Computed values

4H-SiC, gold in an interstitial position (Au$_{i}$), 4H polytype, charge 0, spin 1/2, about C1 symmetry | DD-PBE0 on HSE06 geometries (remark: this charge is never the stable one) | sum of Au atomic spin populations: 0.01 electrons | sum of C atomic spin populations: 0.39 electrons | sum of Si atomic spin populations: 0.60 electrons